First-principles data

At the transition-state theory on optB88-vdW//r2SCAN+rVV10 level, 1,2-ethanedithiol adsorbed on bare W(110) surface (1.13 nm² cell) (remark: not checked against measurements) shows an Arrhenius activation energy for molecular desorption (250 °C) of 2.45 eV, a base-10 logarithm of the rate constant for desorption of the intact molecule in s⁻¹ at 150 °C of -9.8, a base-10 logarithm of the rate constant for desorption of the intact molecule in s⁻¹ at 250 °C of -4.2, a base-10 logarithm of the rate constant for desorption of the intact molecule in s⁻¹ at 350 °C of -0.4 and a base-10 logarithm of the rate constant for desorption of the intact molecule in s⁻¹ at 450 °C of 2.3. According to transition-state theory on ωB97M-V//r2SCAN+rVV10, bis(ethylcyclopentadienyl)ruthenium adsorbed on a full inhibitor layer of acetic acid (bound by AcOH + OH* → C2H3O2* + H2O; 6.7 per nm²) on amorphous HfO2 with 6.7 OH per nm² (1.19 nm² cell) (remark: not checked against measurements; one patch of a glass that a learned potential made; with estimated vibrations) has an Arrhenius activation energy for molecular desorption (250 °C) of 0.75 eV, a base-10 logarithm of the rate constant for desorption of the intact molecule in s⁻¹ at 150 °C of 9.3, a base-10 logarithm of the rate constant for desorption of the intact molecule in s⁻¹ at 250 °C of 11.0 and a base-10 logarithm of the rate constant for desorption of the intact molecule in s⁻¹ at 350 °C of 12.1. According to transition-state theory on optB88-vdW//r2SCAN+rVV10, bis(ethylbenzene)molybdenum adsorbed on SiOCH model surface of methylated a-SiO2 (2.8 Si-CH3/nm², 1.4 OH/nm²) (1.45 nm² cell) (remark: not checked against measurements; one patch of a glass that a learned potential made; the slab may have a lower form) has an Arrhenius activation energy for molecular desorption (250 °C) of 0.97 eV, a base-10 logarithm of the rate constant for desorption of the intact molecule in s⁻¹ at 150 °C of 6.7, a base-10 logarithm of the rate constant for desorption of the intact molecule in s⁻¹ at 250 °C of 8.9, a base-10 logarithm of the rate constant for desorption of the intact molecule in s⁻¹ at 350 °C of 10.4 and a base-10 logarithm of the rate constant for desorption of the intact molecule in s⁻¹ at 450 °C of 11.5. According to transition-state theory on r2SCAN+rVV10, Mo(C6H6)2 adsorbed on a full inhibitor layer of aniline (bound by aniline → C6H6N* + ½ H2; 4.5 per nm²), less one molecule per cell, on pristine TiN(100) (1.78 nm² cell) (remark: not checked against measurements; a structure isn't fully relaxed; with estimated vibrations) has an Arrhenius activation energy for molecular desorption (250 °C) of 0.73 eV, a log10 of the attempt frequency for molecular desorption in s⁻¹ at 250 °C of 16.4, a base-10 logarithm of the rate constant for desorption of the intact molecule in s⁻¹ at 150 °C of 7.7, a base-10 logarithm of the rate constant for desorption of the intact molecule in s⁻¹ at 250 °C of 9.4 and a base-10 logarithm of the rate constant for desorption of the intact molecule in s⁻¹ at 350 °C of 10.5. At the transition-state theory on r2SCAN+rVV10 level, MoCl5 adsorbed on a full inhibitor layer of acetylacetone (enol) (bound by Hacac → C5H7O2* + ½ H2; 3.3 per nm²), less one molecule per cell, on bare Mo(110) surface (1.54 nm² cell) (remark: not checked against measurements; with estimated vibrations) shows an Arrhenius activation energy for molecular desorption (400 °C) of 3.62 eV, a log10 of the attempt frequency for molecular desorption in s⁻¹ at 400 °C of 18.1, a base-10 logarithm of the rate constant for desorption of the intact molecule in s⁻¹ at 250 °C of -16.9, a base-10 logarithm of the rate constant for desorption of the intact molecule in s⁻¹ at 400 °C of -9.0 and a base-10 logarithm of the rate constant for desorption of the intact molecule in s⁻¹ at 550 °C of -4.1. At the transition-state theory on ωB97M-V//r2SCAN+rVV10 level, Si2H6 adsorbed on NH2/NH-terminated amorphous Si3N4 (4.3 NH2/nm², 4.3 NH/nm²) (1.16 nm² cell) (remark: not checked against measurements; one patch of a glass that a learned potential made; the slab has a lower form) shows an Arrhenius activation energy for molecular desorption (250 °C) of 0.46 eV, a base-10 logarithm of the rate constant for desorption of the intact molecule in s⁻¹ at 150 °C of 10.3, a base-10 logarithm of the rate constant for desorption of the intact molecule in s⁻¹ at 250 °C of 11.4, a base-10 logarithm of the rate constant for desorption of the intact molecule in s⁻¹ at 350 °C of 12.1 and a base-10 logarithm of the rate constant for desorption of the intact molecule in s⁻¹ at 450 °C of 12.6. At the transition-state theory on rev-vdW-DF2//r2SCAN+rVV10 level, HfCl4 adsorbed on a full inhibitor layer of aniline (bound by aniline + OH* → C6H6N* + H2O; 3.8 per nm²), less one molecule per cell, on amorphous RuO2 film on Ru(0001) bearing 3.8 OH/nm² (model of the native oxide on Ru) (1.57 nm² cell) (remark: not checked against measurements; its electronic state is in doubt; one patch of a glass that a learned potential made; with estimated vibrations) shows an Arrhenius activation energy for molecular desorption (250 °C) of 1.10 eV, a base-10 logarithm of the rate constant for desorption of the intact molecule in s⁻¹ at 150 °C of 5.6, a base-10 logarithm of the rate constant for desorption of the intact molecule in s⁻¹ at 250 °C of 8.1 and a base-10 logarithm of the rate constant for desorption of the intact molecule in s⁻¹ at 350 °C of 9.8. According to transition-state theory on rev-vdW-DF2//r2SCAN+rVV10, MoCl5 adsorbed on a full inhibitor layer of aniline (bound by aniline → C6H6N* + ½ H2; 2.0 per nm²) on bare Co(0001) surface (1.47 nm² cell) (remark: not checked against measurements; the inhibitors move aside, over an unknown barrier; with estimated vibrations) has an Arrhenius activation energy for molecular desorption (400 °C) of 2.85 eV, a base-10 logarithm of the rate constant for desorption of the intact molecule in s⁻¹ at 250 °C of -9.6, a base-10 logarithm of the rate constant for desorption of the intact molecule in s⁻¹ at 400 °C of -3.4 and a base-10 logarithm of the rate constant for desorption of the intact molecule in s⁻¹ at 550 °C of 0.5. At the transition-state theory on optB88-vdW//r2SCAN+rVV10 level, aniline adsorbed on bare WC(0001), ending in W (0.88 nm² cell) (remark: not checked against measurements) shows an Arrhenius activation energy for molecular desorption (250 °C) of 2.91 eV, a base-10 logarithm of the rate constant for desorption of the intact molecule in s⁻¹ at 150 °C of -15.3, a base-10 logarithm of the rate constant for desorption of the intact molecule in s⁻¹ at 250 °C of -8.6, a base-10 logarithm of the rate constant for desorption of the intact molecule in s⁻¹ at 350 °C of -4.2 and a base-10 logarithm of the rate constant for desorption of the intact molecule in s⁻¹ at 450 °C of -0.9. According to transition-state theory on optB88-vdW//r2SCAN+rVV10, HfCl4 adsorbed on a full inhibitor layer of ethanol (bound by EtOH → C2H5O* + ½ H2; 4.2 per nm²), less one molecule per cell, on bare Pt(111) (1.67 nm² cell) (remark: not checked against measurements; with estimated vibrations) has an Arrhenius activation energy for molecular desorption (250 °C) of 1.56 eV, a base-10 logarithm of the rate constant for desorption of the intact molecule in s⁻¹ at 150 °C of -1.4, a base-10 logarithm of the rate constant for desorption of the intact molecule in s⁻¹ at 250 °C of 2.2 and a base-10 logarithm of the rate constant for desorption of the intact molecule in s⁻¹ at 350 °C of 4.6. At the transition-state theory on optB88-vdW//r2SCAN+rVV10 level, tricarbonyl(2,3-dimethylbutadiene)ruthenium adsorbed on a full inhibitor layer of bis(dimethylamino)dimethylsilane (bound by SiMe2(NMe2)2 → SiC6H17N2* + ½ H2; 1.9 per nm²), less one molecule per cell, on bare Ru(0001) surface (1.57 nm² cell) (remark: not checked against measurements; with estimated vibrations) shows an Arrhenius activation energy for molecular desorption (250 °C) of 3.03 eV, a base-10 logarithm of the rate constant for desorption of the intact molecule in s⁻¹ at 150 °C of -16.3, a base-10 logarithm of the rate constant for desorption of the intact molecule in s⁻¹ at 250 °C of -9.4 and a base-10 logarithm of the rate constant for desorption of the intact molecule in s⁻¹ at 350 °C of -4.7. At the transition-state theory on rev-vdW-DF2//r2SCAN+rVV10 level, HfCl4 adsorbed on a full inhibitor layer of pivalic acid (bound by tBuCOOH → C5H9O2* + ½ H2; 3.4 per nm²), less one molecule per cell, on bare Cu(111) surface (1.48 nm² cell) (remark: not checked against measurements; the inhibitors move aside, over an unknown barrier; with estimated vibrations) shows an Arrhenius activation energy for molecular desorption (250 °C) of 1.74 eV, a base-10 logarithm of the rate constant for desorption of the intact molecule in s⁻¹ at 150 °C of -3.9, a base-10 logarithm of the rate constant for desorption of the intact molecule in s⁻¹ at 250 °C of 0.1 and a base-10 logarithm of the rate constant for desorption of the intact molecule in s⁻¹ at 350 °C of 2.8. At the transition-state theory on optB88-vdW//r2SCAN+rVV10 level, thiophene adsorbed on a-Al2O3 with a surface OH coverage of 7.2 per nm² (1.11 nm² cell) (remark: not checked against measurements; includes a surface proton's move; one patch of a glass that a learned potential made; the slab has a lower form) shows an Arrhenius activation energy for molecular desorption (250 °C) of 0.68 eV, a base-10 logarithm of the rate constant for desorption of the intact molecule in s⁻¹ at 150 °C of 7.8, a base-10 logarithm of the rate constant for desorption of the intact molecule in s⁻¹ at 250 °C of 9.4, a base-10 logarithm of the rate constant for desorption of the intact molecule in s⁻¹ at 350 °C of 10.4 and a base-10 logarithm of the rate constant for desorption of the intact molecule in s⁻¹ at 450 °C of 11.2. At the transition-state theory on ωB97M-V//r2SCAN+rVV10 level, AsH3 adsorbed on amorphous Si2N2O with 1.7 NH2, 3.4 OH and 3.4 NH per nm² (1.18 nm² cell) (remark: not checked against measurements; one patch of a glass that a learned potential made; the slab has a lower form) shows an Arrhenius activation energy for molecular desorption (250 °C) of 0.23 eV, a base-10 logarithm of the rate constant for desorption of the intact molecule in s⁻¹ at 150 °C of 11.8, a base-10 logarithm of the rate constant for desorption of the intact molecule in s⁻¹ at 250 °C of 12.4, a base-10 logarithm of the rate constant for desorption of the intact molecule in s⁻¹ at 350 °C of 12.7 and a base-10 logarithm of the rate constant for desorption of the intact molecule in s⁻¹ at 450 °C of 13.0. According to transition-state theory on rev-vdW-DF2//r2SCAN+rVV10, tricarbonyl(trimethylenemethane)ruthenium adsorbed on a full inhibitor layer of acetic acid (bound by AcOH + OH* → C2H3O2* + H2O; 4.5 per nm²), less one molecule per cell, on hydroxylated monoclinic ZrO2(-111), with 4.5 bridging OH per nm² (1.33 nm² cell) (remark: not checked against measurements; with estimated vibrations) has an Arrhenius activation energy for molecular desorption (250 °C) of 0.62 eV, a base-10 logarithm of the rate constant for desorption of the intact molecule in s⁻¹ at 150 °C of 10.1, a base-10 logarithm of the rate constant for desorption of the intact molecule in s⁻¹ at 250 °C of 11.5 and a base-10 logarithm of the rate constant for desorption of the intact molecule in s⁻¹ at 350 °C of 12.5. At the transition-state theory on r2SCAN+rVV10 level, (dimethylamino)trimethylsilane adsorbed on hydroxylated rutile SnO2(110), with 4.7 terminal OH and 4.7 bridging OH per nm² (1.29 nm² cell) (remark: not checked against measurements; a lower, reacted state exists; sensitive to the slab's thickness) shows an Arrhenius activation energy for molecular desorption (250 °C) of 0.69 eV, a log10 of the attempt frequency for molecular desorption in s⁻¹ at 250 °C of 17.7, a base-10 logarithm of the rate constant for desorption of the intact molecule in s⁻¹ at 150 °C of 9.5, a base-10 logarithm of the rate constant for desorption of the intact molecule in s⁻¹ at 250 °C of 11.1, a base-10 logarithm of the rate constant for desorption of the intact molecule in s⁻¹ at 350 °C of 12.2 and a base-10 logarithm of the rate constant for desorption of the intact molecule in s⁻¹ at 450 °C of 12.9.